{"compound": "tetragonal F4S2Sm2Sr", "space_group": "P4/nmm", "method": "DFT (r2SCAN)", "density [g/cm³]": 5.50}